First-principles data

We ran r2SCAN+rVV10 on a Ga adatom on Ti(0001) (remark: this method missed its lab check on barriers) and found that its hopping diffusion barrier in the easiest direction is 0.061 eV.

When a single Ti adatom on Ag(111) under 3% of biaxial tension is calculated with r2SCAN+rVV10 (remark: not checked against measurements), the hopping diffusion barrier in the easiest direction is 0.027 eV.

We ran r2SCAN+rVV10 on an Y adatom on Cu(111) (remark: this method missed its lab check on barriers) and found that its hopping diffusion barrier in the easiest direction is 0.017 eV.

When a single W adatom on W(110) with Mo in a quarter of its top layer is calculated with RPBE (remark: not checked against measurements; the added element's arrangement is assumed), the hopping diffusion barrier in the easiest direction is 0.904 eV.

When a Ga adatom on Pt(100) is calculated with DFT-PBEsol (remark: the same calculation in r2SCAN+rVV10 missed its lab check on barriers), the hopping diffusion barrier in the easiest direction is 1.007 eV and the barrier for exchange with a surface atom is 0.704 eV.

When Co/InP(110) (single adatom, bare surface) is calculated with DFT-PBEsol (remark: the same calculation in r2SCAN+rVV10 missed its lab check on barriers; a lower site was missed; the adatom is metastable, as it's lower once it enters or rearranges the surface; it may sink or react before it hops; it lies within the top layers, so is no ordinary adatom), the hopping diffusion barrier in the easiest direction is 0.318 eV.

When a single Al adatom on Ta(110) under 3% of biaxial tension is calculated with RPBE (remark: not checked against measurements), the hopping diffusion barrier in the easiest direction is 0.488 eV.